First-principles data

Formula & System & Theory & Remark & Mean length of the stretching bonds [Å] \\
\hline
Q³ α-cristobalite SiO2(101) surface (4.9 SiOH nm⁻²) & band of the Si-O stretch of OH bonded to Si (2 modes per cell) at the reacting site before the step Mg-O-H* + Hf(NMe2)4 → Mg-O-Hf(NMe2)3* + HNMe2 (earlier: MgCp2 binds at O-H and loses Cp as CpH, then H2O replaces the grafted group's Cp with OH, releasing CpH), 1.6 nm² cell & DFT (PBEsol) & other bonds also changed, which the equation doesn't show & 1.650 \\